Computed values

When a MgO(100) slab with 2.8 HBr per nm² adsorbed on its originally bare surface (1.41 nm² cell) is calculated with r2SCAN+rVV10 (remark: a rebuilt layer, which a real surface needn't reach; from a provisional projection), the mean ICOHP of the intact back bonds to Mg before the modification (surface O bonded to 1 H of the added atoms) is -1.45 eV and the mean ICOHP of the intact back bonds to Mg after the modification (surface O bonded to 1 H of the added atoms) is -1.08 eV.